Compound  Space group  Theory  Remark  Result
ordered Ba0.5Sr0.5GaGe  P6_3/mmc, #194  r2SCAN  -  mean interband ε2 from 800 to 2500 nm 15
CuFe2Rh3S8  R3m  r2SCAN  -  electron density of states mass 3.8 m_e; effective density of conduction states at 300 K 1.8e+20 per cm³; distance to the next conduction band of its spin 0.00 eV; distance to the conduction bottom of the other spin 0.05 eV; hole mass 2.4 m_e; hole density of states mass 4.6 m_e
SrAg6Sn6  Immm  r2SCAN  -  states at the Fermi level per eV per atom of its element (Sr 4d) 0.32; states at the Fermi level per eV per atom of its element (Ag 4d) 0.052; states at the Fermi level per eV per atom of its element (Sn 5s) 0.088; states at the Fermi level per eV per atom of its element (Sn 5p) 0.39
SmCoGa2  Cmmm, #65  r2SCAN  4f moments left out  log moment slope with log volume 1.93; hydrostatic bulk modulus 93.2 GPa